## unsupported ultrathin film of alpha-phase Al2O3 (corundum, R-3c) consisting of 6 cation layers parallel to (11-20), 4 adsorbed H2O per face per 36 Å² surface unit cell, indices based on a 4.8 × 4.8 × 13.0 Å unit cell
r2SCAN on r2SCAN+rVV10 geometries results
remark: not checked against measurements
E − E(bulk R-3c corundum + free H2O) at 0 K: -85.3 meV per cation